## tetragonal OSc2Si2Sr2 [No. 139]
DFT (r2SCAN) results
nearest neighbours (Sc–O): 2.19 Å
nearest neighbours (Sr–O): 2.77 Å
nearest neighbours (Sc–Si): 2.90 Å

## monoclinic sodium tin chloride Na2Sn3Cl8 [No. 12]
r2SCAN+rVV10 results
nearest neighbours (Sn–Cl): 2.70 Å
nearest neighbours (Na–Cl): 2.73 Å